DFT results

Mn transport along the Σ11 (332)/[1$\bar{1}$0] symmetric tilt grain boundary in face-centred cubic Cu by DFT-PBEsol (remark: the same calculation in r2SCAN missed its lab check) → E$_{seg}$ relative to the most stable bulk Cu site (negative = bound) -0.15 eV